- reaction Rh(MeCp)(chd)* + O* → Rh(MeCp)* + cyclo[CH(O)CHCH2CH2CHCH]* on Rh(100), chd: 1,3-cyclohexadiene: RPBE//rev-vdW-DF2 (remark: this method puts whole depositions too far uphill; an adsorbed state has a lower form, perhaps behind a barrier; a ligand is bound by another atom than usual; an adsorbate's ring lies on the surface, and has nearly left its metal) reaction energy (each species adsorbed separately) -1.06 eV